{"compound": "ScB₅P₆", "space_group": "#38", "method": "optB88-vdW", "near-Fermi-level density of states (DOS, window half-width ≈ 0.4 eV) [states/eV per atom]": 0.231}
{"compound": "CoNi4Si10", "space_group": "I4/mmm", "system": "-3% uniaxial strain along [100], other dimensions held", "method": "GGA-PBEsol", "remark": "doubtful", "near-Fermi-level density of states (DOS, window half-width ≈ 0.4 eV) [states/eV per atom]": 0.221}